Computed values

At the ωB97M(2)//PBE0-D3(BJ) level, gaseous MnI shows an energy of the broken-symmetry quintet relative to the septet of 52.8 kJ/mol.
At the ωB97M(2)//PBE0-D3(BJ) level, gaseous MnF shows an energy of the broken-symmetry quintet relative to the septet of 51.4 kJ/mol.